Calculated properties

PbTiSb₂ [R3m, no. 160], neutral lead monovacancy (V_{Pb}), 28-atom cell, from the pure elements / PET-OMat-S (machine-learned potential) / E_f: 0.81 eV